Simulation summary

| compound | symmetry | theory | result |
|---|---|---|---|
| Hf₃Zr₃AlBi₂ | P-62m | r²SCAN | plasma frequency 1.48 eV; rms Fermi velocity 3.24 ×10⁵ m/s; resistivity times mean free path 73.5 ×10⁻¹⁶ Ω m²; lowest plasma frequency 0.92 eV; highest plasma frequency 2.22 eV; resistivity times mean free path along best axis 32.2 ×10⁻¹⁶ Ω m² |
| LaPt₄In₆ | I-42m | r²SCAN | interband ε2 (0.5 eV) 7.4; interband ε2 (0.75 eV) 9.9; interband ε2 (1 eV) 13; interband ε2 (1.25 eV) 19; interband ε2 (1.5 eV) 26; interband ε2 (2 eV) 27 |